Formula  Case  Theory  Remark  Smallest-magnitude principal value of the ²⁷Al hyperfine tensor [MHz]  Intermediate-magnitude principal component of A(²⁷Al) [MHz]  Principal ²⁷Al hyperfine coupling of largest magnitude [MHz]
w-AlN  substitutional Os impurity at the Al site, charge -1, spin 1, about C3v symmetry, nucleus: Al with 4 N at 1.87 to 1.93 Å, 3.27 Å from the atom with the most spin, mean of 3 alike  hybrid DFT (HSE06)  the isotropic part lacks core polarization  4.64  4.88  6.19